r2SCAN+U+rVV10 predicts that Cs<sub>3</sub>CoI<sub>5</sub> (space group Pnma) has a mean Bader basin volume (Cs) of 40.4 Å³, a mean Bader basin volume (Co) of 14.9 Å³ and a mean Bader basin volume (I) of 54.8 Å³.

r2SCAN+rVV10 predicts that RbKBr<sub>2</sub> (space group R-3m) has a mean Bader basin volume (Rb) of 29.3 Å³, a mean Bader basin volume (K) of 22.3 Å³ and a mean Bader basin volume (Br) of 48.5 Å³.

r2SCAN+rVV10 predicts that RbSbS<sub>6</sub> (space group P2<sub>1</sub>/c) has a mean Bader basin volume (Rb) of 29.5 Å³, a mean Bader basin volume (Sb) of 25.0 Å³ and a mean Bader basin volume (S) of 27.5 Å³.

r2SCAN+rVV10 predicts that GeH<sub>2</sub>At<sub>2</sub> (space group C2/m) has a mean Bader basin volume (Ge) of 20.6 Å³, a mean Bader basin volume (H) of 9.8 Å³ and a mean Bader basin volume (At) of 48.3 Å³.

r2SCAN+U predicts that Cu<sub>5</sub>Cr<sub>2</sub>O<sub>2</sub>(PO<sub>4</sub>)<sub>4</sub> (space group C2/m) has a mean Bader basin volume (Cu) of 10.4 Å³, a mean Bader basin volume (Cr) of 7.5 Å³, a mean Bader basin volume (P) of 2.8 Å³ and a mean Bader basin volume (O) of 13.3 Å³.

r2SCAN+rVV10 predicts that C3H10Br3HgN (space group P21/c) has a mean Bader basin volume (N) of 8.6 Å³, a mean Bader basin volume (H) of 6.1 Å³, a mean Bader basin volume (Hg) of 24.3 Å³, a mean Bader basin volume (C) of 9.6 Å³ and a mean Bader basin volume (Br) of 38.0 Å³.

r²SCAN predicts that Ti<sub>6</sub>Sn<sub>2</sub>S (space group P-62m) has a mean Bader basin volume (Ti) of 13.1 Å³, a mean Bader basin volume (Sn) of 28.4 Å³ and a mean Bader basin volume (S) of 19.2 Å³.

r²SCAN predicts that Ba<sub>3</sub>Ru<sub>2</sub>Sn<sub>7</sub> (space group Cmmm) has a mean Bader basin volume (Ba) of 27.0 Å³, a mean Bader basin volume (Ru) of 23.9 Å³ and a mean Bader basin volume (Sn) of 30.8 Å³.

r²SCAN predicts that PtCu<sub>3</sub>Au (space group C2/c) has a mean Bader basin volume (Pt) of 17.8 Å³, a mean Bader basin volume (Cu) of 10.8 Å³ and a mean Bader basin volume (Au) of 17.4 Å³.

r²SCAN gives LaRuZn<sub>2</sub> (space group C2/c) a mean Bader basin volume (La) of 22.4 Å³, a mean Bader basin volume (Ru) of 21.2 Å³ and a mean Bader basin volume (Zn) of 17.4 Å³.

r2SCAN+rVV10 gives B2S3 (space group P21/c) a mean Bader basin volume (B) of 4.3 Å³ and a mean Bader basin volume (S) of 29.9 Å³.

r²SCAN predicts that La<sub>2</sub>YAu<sub>2</sub>Zn<sub>2</sub>Si<sub>4</sub> (space group Immm) has a mean Bader basin volume (La) of 21.9 Å³, a mean Bader basin volume (Y) of 17.4 Å³, a mean Bader basin volume (Au) of 21.3 Å³, a mean Bader basin volume (Zn) of 19.5 Å³ and a mean Bader basin volume (Si) of 20.5 Å³.

r²SCAN predicts that Li<sub>10</sub>N<sub>3</sub>I (space group P-6m2) has a mean Bader basin volume (Li) of 3.7 Å³, a mean Bader basin volume (N) of 33.1 Å³ and a mean Bader basin volume (I) of 50.4 Å³.

r²SCAN gives Sc2Ni3Si5 (space group Ibam) a mean Bader basin volume (Sc) of 10.8 Å³, a mean Bader basin volume (Ni) of 14.6 Å³ and a mean Bader basin volume (Si) of 14.6 Å³.

r²SCAN gives ScRh2Sb (space group P4/mmm) a mean Bader basin volume (Sc) of 9.8 Å³, a mean Bader basin volume (Rh) of 18.8 Å³ and a mean Bader basin volume (Sb) of 19.3 Å³.

r²SCAN gives Y2Zn3Ge4 (space group Cmce) a mean Bader basin volume (Y) of 16.1 Å³, a mean Bader basin volume (Zn) of 14.7 Å³ and a mean Bader basin volume (Ge) of 23.0 Å³.

r²SCAN gives MnPd<sub>3</sub>Cu<sub>2</sub> (space group Cmmm) a mean Bader basin volume (Mn) of 10.6 Å³, a mean Bader basin volume (Pd) of 16.4 Å³ and a mean Bader basin volume (Cu) of 11.2 Å³.

r2SCAN+rVV10 predicts that C<sub>10</sub>H<sub>13</sub>NO<sub>5</sub>Rh (space group P-1) has a mean Bader basin volume (N) of 12.7 Å³, a mean Bader basin volume (H) of 5.7 Å³, a mean Bader basin volume (Rh) of 13.3 Å³, a mean Bader basin volume (C) of 8.8 Å³ and a mean Bader basin volume (O) of 15.1 Å³.

r2SCAN+rVV10 gives RbNiPu<sub>2</sub>Se<sub>4</sub> (space group Cmcm) a mean Bader basin volume (Rb) of 26.4 Å³, a mean Bader basin volume (Ni) of 14.4 Å³, a mean Bader basin volume (Pu) of 21.5 Å³ and a mean Bader basin volume (Se) of 32.5 Å³.

r²SCAN predicts that LaAgZn<sub>2</sub> (space group Pnma) has a mean Bader basin volume (La) of 23.0 Å³, a mean Bader basin volume (Ag) of 23.2 Å³ and a mean Bader basin volume (Zn) of 18.6 Å³.

r2SCAN+rVV10 gives zinc phosphorus trisulfide (space group R-3) a mean Bader basin volume (Zn) of 11.2 Å³, a mean Bader basin volume (P) of 11.0 Å³ and a mean Bader basin volume (S) of 25.4 Å³.

r²SCAN predicts that barium indate (space group C2/c) has a mean Bader basin volume (Ba) of 23.6 Å³, a mean Bader basin volume (In) of 13.6 Å³ and a mean Bader basin volume (O) of 14.9 Å³.

r²SCAN predicts that MgPt (space group P4/mmm) has a mean Bader basin volume (Mg) of 5.0 Å³ and a mean Bader basin volume (Pt) of 25.9 Å³.

r²SCAN gives Ti<sub>6</sub>IrAs<sub>2</sub> (space group P-62m) a mean Bader basin volume (Ti) of 11.8 Å³, a mean Bader basin volume (Ir) of 27.1 Å³ and a mean Bader basin volume (As) of 24.0 Å³.